Computed values

gas-phase reaction Hf(CH3O)3Cp + Si(NH2)4 → Hf(CH3O)2(NH2)Cp + Si(NH2)3(OCH3), second reactant: a molecular model of an amino group; surface modeled: silicon nitride by r2SCAN-D4//ωB97X-D3(BJ) (remark: not checked against measurements; another of the model's groups binds in the highest saddle, which may lie too low) => 298 K enthalpy of the transition structure for elementary step 2 of 2 on the singlet PES relative to infinitely separated reactants -11.6 kJ mol⁻¹
reaction Ti(N(CH3)2)2Cl* + Al(CH3)3Cl* → Ti(N(CH3)2)2(CH3)Cl* + Al(CH3)2Cl* on Al-terminated Al3Ti(110) by r2SCAN+rVV10//rev-vdW-DF2 (remark: this method puts whole depositions too far uphill; an adsorbate has partly split) => ΔE of reaction with adsorbates at infinite separation -0.22 eV
first transition state in the aqueous cleavage of the Si-O bond of Si(OSiH3)2F-OSiH3 (a cluster model of SiO2) by HF with H3PO4, 3 further explicit waters, etchant at 1 mol/L, its parts already together, associative path; at this point: Si-F forms and H transfer by B3LYP-D4/C-PCM => distance between the central Si and the leaving O 1.615 Å, magnitude of the unstable-mode frequency 143 cm-1, d(Si–F) of the forming bond 2.268 Å, bond angle between the attacking and departing groups 80 °
a-InGaZnO (In:Ga:Zn = 1:2:1), O atom (neighbours Ga at 1.85 Å (which has 4 O), Zn at 1.95 Å (4 O), In at 2.09 Å (4 O); 3.35 Å from the defect) at an O vacancy (charge 0; the missing O was bonded to 1 In, 2 Ga and 1 Zn; nearest metals Ga at 1.6 Å, In at 1.6 Å, Zn at 1.9 Å, Ga at 3.2 Å and Ga at 3.2 Å) by HSE06 on r2SCAN geometries (remark: such values missed their lab check; a learned potential made the glass; includes a lasting rearrangement of the glass) => ¹⁷O quadrupole coupling C_Q (eQV_zz/h) 5.33 MHz, asymmetry parameter of the nuclear quadrupole interaction 0.49